DFT results

Calculations on Sn2In3Mg3 (Pmmm) with r²SCAN yield a ⟨V_Bader⟩(Mg) of 8.3 Å^3, a ⟨V_Bader⟩(In) of 31.0 Å^3 and a ⟨V_Bader⟩(Sn) of 36.9 Å^3.
Calculations on Sn4RuMg (I4/mcm) with r²SCAN yield a C_abs/V of a small sphere in water (400–700 nm) of 9.0 μm²/μm³ and a C_abs/V of a small sphere in water (700–1350 nm) of 2.0 μm²/μm³.
Calculations on Rb2KZrOF5 (I4mm) with r2SCAN shifted to the HSE06 gap yield a direct absorption edge (α = 1 μm⁻¹) of 6.51 eV, a computed absorption edge offset above Eg of 0.19 eV, a direct absorption edge (α = 10 μm⁻¹) of 7.69 eV, an α at 589 nm (direct transitions only) of 0.00 per μm and a limiting efficiency of a 0.5-micrometre-thick solar cell based on the direct absorption spectrum of 0.0 %.
With r2SCAN+U, we obtain for VNpCsBr6 (P312) a magnitude of ms(Np) with SOC of 3.65 μB, a magnitude of ms(V) with SOC of 2.61 μB and a net spin magnetisation including spin-orbit coupling of 6.88 μB per formula unit.
Calculations on Eu3Rh4Al12 (P63/mmc) with r²SCAN yield an Al 3p PDOS per atom integrated over occupied states of 2.0 and an occupied Al 3p band center relative to the Fermi level of -3.52 eV.
With r²SCAN, we obtain for Pd13Ni2 (P-1) a distance between the nearest nickel and palladium atoms of 2.64 Å and a Pd–Pd nearest-neighbor distance of 2.68 Å.
With r²SCAN, we obtain for Hg2Cs (Imma) a 5d-projected local density of states at the Fermi level per eV per mercury atom of 0.003.
With r²SCAN, we obtain for Mo13Nb3 (Pm-3m) a 4d-projected local density of states at the Fermi level per eV per niobium atom of 0.31 and a 4d-projected local density of states at the Fermi level per eV per molybdenum atom of 0.47.
Calculations on ZnBaGe (P63/mmc) with r²SCAN yield an interband ε2 at 0.5 eV of 7.7, an interband ε2 at 0.75 eV of 9.5, an interband ε2 at 1 eV of 9.7, an interband ε2 at 1.25 eV of 20, an interband ε2 at 1.5 eV of 23 and an interband ε2 at 2 eV of 13.
Calculations on RhBiTe (P213) with r²SCAN yield a principal component of the electric field gradient at the tellurium site of 4.40 ×10²¹ V/m² and a Te quadrupolar asymmetry parameter ηQ of 0.00.
Calculations on SnAu3La (Cmcm) with r²SCAN yield an enthalpy of formation of -0.60 eV/atom.
With r2SCAN+rVV10, we obtain for Sb2TeS2 (R-3m) a me* in the ab plane of 0.14 m_e and an electron effective mass along c of 0.54 m_e.